DFT results

Calculations on cubic Y3GaN (Pm-3m, cubic) with LDA (VWN) yield a density of states within about 0.4 eV of the Fermi level of 0.372 states/eV per atom.
With DFT-r2SCAN, we obtain for A15 V3Ga (Pm-3n) a density of states within about 0.4 eV of the Fermi level of 1.395 states/eV per atom.
With r2SCAN+rVV10, we obtain for tetragonal TaPdPtNi (P4/nmm, tetragonal) (1/1 superlattice) a density of states within about 0.4 eV of the Fermi level of 0.444 states/eV per atom.
With DFT (LDA), we obtain for monoclinic Ti2Cu3Ag3 (P21/m, monoclinic) (2/2 superlattice) a density of states within about 0.4 eV of the Fermi level of 0.693 states/eV per atom.
With DFT-r2SCAN, we obtain for hexagonal Nb4Co6SiGe (P-6m2, hexagonal) (2/2 superlattice) a density of states within about 0.4 eV of the Fermi level of 1.065 states/eV per atom.
Calculations on trigonal ZrVTe4 (P-3m1, trigonal) (2/2 superlattice) with r2SCAN+D3(BJ) yield a density of states within about 0.4 eV of the Fermi level of 0.560 states/eV per atom, a spin polarisation near the Fermi level of 54.49 % and a largest spin moment on one atom of 1.725 μB.
Calculations on Mn2PtNi3 (P4/mmm) with DFT-r2SCAN yield a density of states within about 0.4 eV of the Fermi level of 0.805 states/eV per atom, a spin polarisation near the Fermi level of -46.22 % and a largest spin moment on one atom of 3.642 μB.
With r2SCAN+rVV10, we obtain for hexagonal MgAlB4 (P6/mmm, hexagonal) (1/1 superlattice) a density of states within about 0.4 eV of the Fermi level of 0.106 states/eV per atom.
Calculations on FeRuAlP (Pmm2) (1 + 1 superlattice) with DFT-r2SCAN yield a density of states within about 0.4 eV of the Fermi level of 0.493 states/eV per atom, a spin polarisation near the Fermi level of -52.50 % and a largest spin moment on one atom of 2.266 μB.
With DFT-r2SCAN, we obtain for tetragonal YLuLa6O2 (P4/mmm, tetragonal) (1/1 superlattice) a density of states within about 0.4 eV of the Fermi level of 0.900 states/eV per atom.
Calculations on hexagonal ScTe (P63/mmc, hexagonal) with DFT (LDA) yield a density of states within about 0.4 eV of the Fermi level of 0.688 states/eV per atom.
Calculations on orthorhombic CrZrTaC3 (Imm2, orthorhombic) with DFT-PBEsol yield a density of states within about 0.4 eV of the Fermi level of 0.464 states/eV per atom, a spin polarisation near the Fermi level of 37.71 % and a largest spin moment on one atom of 1.917 μB.
With DFT-PBEsol, we obtain for rhombohedral In (R-3m, rhombohedral) a density of states within about 0.4 eV of the Fermi level of 0.429 states/eV per atom.
Calculations on MgLaNdCoCd (Pmmm) (1 + 1 superlattice) with DFT-HSE06 yield a density of states within about 0.4 eV of the Fermi level of 0.569 states/eV per atom, a spin polarisation near the Fermi level of 2.77 % and a largest spin moment on one atom of 2.938 μB.
With PBEsol+SOC, we obtain for rhombohedral SmScP2 (R-3m, rhombohedral) a density of states within about 0.4 eV of the Fermi level of 1.897 states/eV per atom, a largest spin moment on one atom of 5.150 μB and a largest orbital moment on one atom, in size of 2.156 μB.
With DFT-PBEsol, we obtain for TaTi (Pmma) (2 + 2 superlattice) a density of states within about 0.4 eV of the Fermi level of 1.233 states/eV per atom.
Calculations on tetragonal AmOCl (P4/nmm, tetragonal) with DFT-r2SCAN (remark: doubtful) yield a density of states within about 0.4 eV of the Fermi level of 0.780 states/eV per atom and a spin polarisation near the Fermi level of 100 %.
Calculations on tetragonal MoPd3 (I4/mmm, tetragonal) with DFT-PBEsol yield a density of states within about 0.4 eV of the Fermi level of 0.772 states/eV per atom.
Calculations on trigonal NbVTe4 (P-3m1, trigonal) (1/1 superlattice) with r2SCAN+D3(BJ) yield a density of states within about 0.4 eV of the Fermi level of 0.636 states/eV per atom, a spin polarisation near the Fermi level of 40.46 % and a largest spin moment on one atom of 1.648 μB.
With DFT-r2SCAN, we obtain for tetragonal MnCrB2 (I-4m2, tetragonal) (1/1 superlattice) a density of states within about 0.4 eV of the Fermi level of 0.475 states/eV per atom, a spin polarisation near the Fermi level of -8.38 % and a largest spin moment on one atom of 2.183 μB.
Calculations on tetragonal TiAuGeSi (P4/nmm, tetragonal) with WC yield a density of states within about 0.4 eV of the Fermi level of 0.514 states/eV per atom.
Calculations on orthorhombic Mn2FeCo (Amm2, orthorhombic) (1/1 superlattice) with vdW-DF2 yield a density of states within about 0.4 eV of the Fermi level of 1.340 states/eV per atom.
Calculations on hexagonal CoPd2InSb (P-6m2, hexagonal) with DFT (LDA) yield a density of states within about 0.4 eV of the Fermi level of 0.727 states/eV per atom and a spin polarisation near the Fermi level of -2.59 %.
Calculations on rhombohedral Mg2CoCd3 (R-3m, rhombohedral) with DFT-PBEsol yield a density of states within about 0.4 eV of the Fermi level of 0.660 states/eV per atom, a spin polarisation near the Fermi level of -34.22 %, a highest zone-centre vibration of the computed cell of 264.1 cm⁻¹ and a largest spin moment on one atom of 0.864 μB.